DFT results

bare ruthenium (0001) substrate, band of the antisymmetric C-H stretch of CH3 bonded to N (the highest in wavenumber of 3 such; 2 modes per cell) at the reacting site after the step Ta(NMe2)5 → Ta(NMe2)4* + NMe2*, 1.0 nm² per periodic cell by r²SCAN+rVV10 (remark: such values missed their lab check in r2SCAN+rVV10; the product may have lower forms) => ω<sub>harm</sub> (intensity-weighted mean) 3104 cm^-1, band position with Morse anharmonic correction 2969 cm^-1, harmonic frequency of the deuterated isotopologue (D replacing H) 2294 cm^-1